Simulation summary

formula	system	method	remark	change in defect formation energy at -2% biaxial strain in the (001) plane, most favorable orientation, charge state -2, Fermi level at the VBM [meV]	change in defect formation energy at +2% biaxial strain in the (001) plane, most favorable orientation, charge state -2, Fermi level at the VBM [meV]
diamond cubic silicon	substitutional Cu atom, ground-state configuration in each charge state	HSE06 hybrid DFT	a charge isn't stable at this strain	-344	-453